At the HSE06 hybrid DFT level, CuIn2BiSe2 (I-4m2) shows a volume of 29 Å³/atom.
According to r2SCAN meta-GGA, orthorhombic Mn5Si (Cmmm) (remark: doubtful: it includes the strain energy of another functional's geometry) has an energy of formation of 0.1 eV/atom.
According to MGGAC, rhombohedral Cd4SSe3 (R3m) has a calculated smallest direct gap of 1.756 eV.
At the r2SCAN meta-GGA level, triclinic CuAgGa2S2Se2 (P1) (lattice fixed to that of CuAgIn2S2Se2) (remark: without LO-TO splitting) shows a top optical phonon of 273 cm-1.
At the AM05 level, tetragonal Ti2RuZn (P4/mmm) shows a calculated band gap of 0.0 eV.
At the HSE06 hybrid DFT level, YNiAl2 (P4/mmm) shows a calculated band gap of 0.0 eV.
According to HSE06 hybrid DFT, tetragonal ZrNi2Si2 (I4/mmm) (external pressure of 10 GPa) has a lowest optical phonon at the zone centre (negative if imaginary) of 187.4 cm⁻¹.
According to DFT (PBEsol), tetragonal LuMgNO (P4/mmm) ((110) plane strained biaxially by +3%) has a volume of 12 Å³/atom.